{"formula": "Al(hfac)(CH3) adsorbed on Al/Cu-terminated η2-CuAl(001) (axes b < c < a)", "case": "hfac: hexafluoroacetylacetonate", "xc": "rev-vdW-DF2", "length of the longest O-C bond within the adsorbed species [Å]": 1.46, "longest carbon-carbon bond length in the adsorbate [Å]": 1.52, "length of the longest C-F bond within the adsorbed species [Å]": 1.38}